First-principles data

the reactant complex of the gas-phase insertion TaF5 + SiF2 → Ta(SiF3)F4, singlet
functional: PW6B95-D3(BJ)//ωB97X-D3(BJ)
remark: not checked against measurements
ΔH(298 K) relative to separated reactants: -62.2 kJ/mol

prereaction complex for Si(OCH3)3(CH2CH2CH3)(g) + SiF(OSiH3)3(g) → SiF(OCH3)2(CH2CH2CH3)(g) + Si(OCH3)(OSiH3)3(g), singlet; second reactant: a molecular model of a fluoride; surface modeled: silica
functional: PW6B95-D3(BJ)//ωB97X-D3(BJ)
remark: not checked against measurements
ΔH(298 K) relative to separated reactants: -38.6 kJ/mol

reactant complex of the gas-phase abstraction MoO2(acac)2 + H → MoO2(CH3C(O)CHC(CH2)O)(acac) + H2, doublet; acac: acetylacetonate
functional: r2SCAN-D4//ωB97X-D3(BJ)
remark: not checked against measurements
ΔH(298 K) relative to separated reactants: -2.9 kJ/mol

product complex of the gas-phase reaction Si(CH3)3(N(CH3)2) + HOSiH2OSiH2OH → Si(CH3)3(OSiH2OSiH2OH) + HN(CH3)2, singlet; second reactant: a molecular model of a pair of neighbouring silanols; surface modeled: silica
functional: PBE0-D3(BJ)//ωB97X-D3(BJ)
remark: not checked against measurements
ΔH(298 K) relative to separated reactants: -126.3 kJ/mol

reactant complex of the gas-phase ligand exchange Rh(acac)(cod) + BH3 → RhH(cod) + BH2OC(CH3)(CHC(CH3)(O)), singlet; acac: acetylacetonate, cod: 1,5-cyclooctadiene
functional: ωB97M-V//ωB97X-D3(BJ)
remark: not checked against measurements
ΔH(298 K) relative to separated reactants: -76.6 kJ/mol

intermediate in the insertion reaction ZrF4 + SiH2 → Zr(SiH2F)F3 in the gas phase, singlet state, after bond formation but before bond cleavage
functional: PW6B95-D3(BJ)//ωB97X-D3(BJ)
remark: not checked against measurements
ΔH(298 K) relative to separated reactants: -115.6 kJ/mol

the reactant complex of the gas-phase oxidative addition NiCl2 + Si2H6 → Ni(SiH3)2Cl2, triplet
functional: PBE0-D3(BJ)//ωB97X-D3(BJ)
remark: not checked against measurements
ΔH(298 K) relative to separated reactants: -41.3 kJ/mol

an intermediate of the gas-phase addition MoOCl4 + BH3 → MoH(BH2O)Cl4, singlet, with both the old and the new bonds
functional: PW6B95-D3(BJ)//ωB97X-D3(BJ)
remark: not checked against measurements
ΔH(298 K) relative to separated reactants: -49.1 kJ/mol

the product complex of the gas-phase ligand exchange AlH(CH3)2 + AlH3 → AlH2(CH3) + AlH2(CH3), singlet
functional: PW6B95-D3(BJ)//ωB97X-D3(BJ)
remark: not checked against measurements
ΔH(298 K) relative to separated reactants: -151.1 kJ/mol

product complex of the gas-phase ligand exchange Pt(MeCp)(CH3)3 + AlH3 → PtH(CH3)3 + AlH2(MeCp), calculated as a singlet
functional: ωB97M-V//ωB97X-D3(BJ)
remark: not checked against measurements
ΔH(298 K) relative to separated reactants: -132.6 kJ/mol

intermediate complex on the reactant side of the transition state for the gas-phase insertion WOCl4 + SiCl2 → WO(SiCl3)Cl3, calculated as a singlet
functional: r2SCAN-D4//ωB97X-D3(BJ)
remark: not checked against measurements
ΔH(298 K) relative to separated reactants: -34.2 kJ/mol

product complex of the gas-phase ligand exchange Ir(acac)(CO)2 + AlH3 → IrH(CO)2 + AlH2(acac), singlet; acac: acetylacetonate
functional: ωB97M-V//ωB97X-D3(BJ)
remark: not checked against measurements
ΔH(298 K) relative to separated reactants: -142.8 kJ/mol

the product complex of the gas-phase reaction MoOF4 + SiH(NH2)3 → MoH(O)F3 + SiF(NH2)3, singlet; second reactant: a molecular model of a hydride on nitride; surface modeled: silicon nitride
functional: PW6B95-D3(BJ)//ωB97X-D3(BJ)
remark: not checked against measurements
ΔH(298 K) relative to separated reactants: -124.6 kJ/mol

post-reaction complex of the ligand exchange In(CH3)3 + AlCl3 → In(CH3)2Cl + Al(CH3)Cl2 in the gas phase, calculated as a singlet
functional: ωB97M-V//ωB97X-D3(BJ)
remark: not checked against measurements
ΔH(298 K) relative to separated reactants: -165.0 kJ/mol

the reactant complex of the gas-phase protolysis TiCl4 + CH3OH → Ti(CH3O)Cl3 + HCl, singlet
functional: r2SCAN-D4//ωB97X-D3(BJ)
remark: not checked against measurements
ΔH(298 K) relative to separated reactants: -46.9 kJ/mol

gas-phase MoO2Br2···SiH3NHSiH3 prereaction complex leading to MoO(N(SiH3)2)(OH)Br2, singlet; second reactant: a molecular model of an imide bridge; surface modeled: silicon nitride
functional: PW6B95-D3(BJ)//ωB97X-D3(BJ)
remark: not checked against measurements
ΔH(298 K) relative to separated reactants: -35.7 kJ/mol

intermediate of the gas-phase ligand exchange Ir(acac)(CO)2 + SiH(CH3)3 → IrH(CO)2 + Si(CH3)3(OC(CH3)(CHC(CH3)(O))), singlet, whose only reacting bonds are the old Ir-O and the new Ir-H; acac: acetylacetonate
functional: r2SCAN-D4//ωB97X-D3(BJ)
remark: not checked against measurements
ΔH(298 K) relative to separated reactants: -33.5 kJ/mol

reactant-complex minimum on the gas-phase potential energy surface for the protolysis TaF5 + CH3CH(CH3)OH → Ta(CH3CH(CH3)O)F4 + HF, calculated as a singlet
functional: PW6B95-D3(BJ)//ωB97X-D3(BJ)
remark: not checked against measurements
ΔH(298 K) relative to separated reactants: -110.8 kJ/mol

reactant complex of the gas-phase reaction Mo(MeCp)(CO)2(NO) + Si(OH)4 → Mo(OSi(OH)3)(CO)2(NO) + MeCpH, singlet; second reactant: a molecular model of a silanol, in a model with no Si-H; surface modeled: silica; MeCpH: 1-methylcyclopentadiene
functional: PBE0-D3(BJ)//ωB97X-D3(BJ)
remark: not checked against measurements
ΔH(298 K) relative to separated reactants: -28.5 kJ/mol

intermediate of the gas-phase ligand exchange RhCl(CO)2 + Al(N(CH3)2)3 → Rh(N(CH3)2)(CO)2 + Al(N(CH3)2)2Cl, singlet state, after bond formation but before bond cleavage
functional: PBE0-D3(BJ)//ωB97X-D3(BJ)
remark: not checked against measurements
ΔH(298 K) relative to separated reactants: -234.7 kJ/mol

reactant complex of the gas-phase reaction Ru(chd)(CO)2 + SiH3OH → RuH(OSiH3)(chd)(CO)2, singlet; second reactant: a molecular model of a lone silanol, in its smallest model; surface modeled: silica; chd: 1,3-cyclohexadiene
functional: PBE0-D3(BJ)//ωB97X-D3(BJ)
remark: not checked against measurements
ΔH(298 K) relative to separated reactants: -116.2 kJ/mol

reactant complex of the gas-phase reaction Ru(C6H6) + Si(OH)3(Si(OH)3) → Ru(Si(OH)3)2(C6H6), triplet; second reactant: a molecular model of an oxygen vacancy, which is an Si-Si bond; surface modeled: silica
functional: PW6B95-D3(BJ)//ωB97X-D3(BJ) (ωB97X-V for some structures)
remark: not checked against measurements
ΔH(298 K) relative to separated reactants: -78.6 kJ/mol

intermediate of the gas-phase ligand exchange Rh(cod)Cp + AlH3 → RhH(cod) + AlH2Cp, singlet, with both the old and the new bonds; cod: 1,5-cyclooctadiene
functional: PBE0-D3(BJ)//ωB97X-D3(BJ)
remark: not checked against measurements
ΔH(298 K) relative to separated reactants: -66.3 kJ/mol

the reactant complex of the gas-phase ligand exchange CoCp(CO)2 + AlH3 → CoH(CO)2 + AlH2Cp, singlet
functional: ωB97M-V//ωB97X-D3(BJ)
remark: not checked against measurements
ΔH(298 K) relative to separated reactants: -62.6 kJ/mol

reactant complex of the gas-phase protolysis Ni(acac)2 + CH3OH → Ni(CH3O)(acac) + Hacac, triplet; Hacac: acetylacetone (enol), acac: acetylacetonate
functional: PBE0-D3(BJ)//ωB97X-D3(BJ) (ωB97X-V for some structures)
remark: not checked against measurements; a ground state's spin is unsure
ΔH(298 K) relative to separated reactants: -52.7 kJ/mol

reactant complex of the gas-phase ligand exchange Rh(CH2CHCHCH2)Cp + AlH3 → RhH(CH2CHCHCH2) + AlH2Cp, calculated as a singlet
functional: ωB97M-V//ωB97X-D3(BJ)
remark: not checked against measurements
ΔH(298 K) relative to separated reactants: -95.2 kJ/mol

precursor complex in the gas-phase ligand metathesis of PtCl2(CO)2 with SiH3N(CH3)2 yielding Pt(N(CH3)2)Cl(CO)2 and SiH3Cl, calculated as a singlet
functional: r2SCAN-D4//ωB97X-D3(BJ)
remark: not checked against measurements
ΔH(298 K) relative to separated reactants: -27.4 kJ/mol

reactant complex for gas-phase abstraction from ZrCl4 by SiH3 to give ZrCl3 and SiH3Cl, doublet state
functional: PBE0-D3(BJ)//ωB97X-D3(BJ)
remark: not checked against measurements
ΔH(298 K) relative to separated reactants: -28.2 kJ/mol

intermediate in the gas-phase ligand metathesis HfI4 + AlCl3 → HfClI3 + AlCl2I, singlet state, after bond formation but before bond cleavage
functional: PW6B95-D3(BJ)//ωB97X-D3(BJ)
remark: not checked against measurements
ΔH(298 K) relative to separated reactants: -105.7 kJ/mol

the reactant complex of the gas-phase ligand exchange InCl3 + SiH2Cl2 → InHCl2 + SiHCl3, singlet
functional: ωB97M-V//ωB97X-D3(BJ)
remark: not checked against measurements
ΔH(298 K) relative to separated reactants: -35.3 kJ/mol

reactant complex of the gas-phase abstraction Ir(acac)(CO)2 + Cl → Ir(CH3C(O)CHC(CH2)O)(CO)2 + HCl, doublet; acac: acetylacetonate
functional: PBE0-D3(BJ)//ωB97X-D3(BJ)
remark: not checked against measurements
ΔH(298 K) relative to separated reactants: -160.0 kJ/mol

an intermediate of the gas-phase ligand exchange Ir(acac)(CO)2 + BH3 → IrH(CO)2 + BH2OC(CH3)(CHC(CH3)(O)), singlet, with both the old and the new bonds; acac: acetylacetonate
functional: ωB97M-V//ωB97X-D3(BJ)
remark: not checked against measurements
ΔH(298 K) relative to separated reactants: -56.5 kJ/mol